monoclinic GeO5S (space group C2/c) was studied in an optimally tuned hybrid (PBE-based, with a spin-orbit correction), where its computed energy difference ΔEg between the smallest direct and fundamental band gaps using the optimally tuned (OT) hybrid equals 0.12 eV.